DFT (r2SCAN) gives an In atom (neighbours O at 2.10, 2.12, 2.12, 2.17 and 2.18 Å; nearest metal Ga at 3.26 Å; 2.5 Å from the defect) at interstitial H (charge +1; as a hydroxyl; nearest metals Ga at 2.4 Å, Ga at 2.5 Å, In at 2.5 Å, In at 2.6 Å and Zn at 3.3 Å) in amorphous InGaZnO4 (remark: not checked against measurements; a learned potential made the glass; without the cell's charged background, about 0.2 eV higher per unit of positive charge; with the core hole its sign may differ) an initial-state In 1s core-level binding energy shift relative to the In average in the defect-free film of 0.17 eV and a ΔEB(In 1s, initial state) with respect to the same site in the defect-free cell of 0.39 eV.